## Ca3SnTe4 (Pm-3m)
LDA results
formation energy: -1.3 eV/atom

## IrLaPt (P-6m2)
r²SCAN results
remark: doubtful
phonon-limited resistivity at 300 K: 36 μΩ cm